First-principles data

## (101) face of alpha-cristobalite SiO<sub>2</sub> carrying 4.9 hydroxyls per square nanometre as single silanols, C atom (in C3H9Si; bonded to 3 H and Si; one of 3 alike) of the adsorbed product of the step O-H* + SiMe3Cl → O-SiMe3* + HCl, surface coverage 0.61 nm⁻²
PBEsol ΔSCF on r²SCAN+rVV10 geometries results
remark: not checked against measurements; the product may have lower forms
C 1s core-level shift with respect to C bound to 3 H and Si in gaseous trimethylchlorosilane: -0.60 eV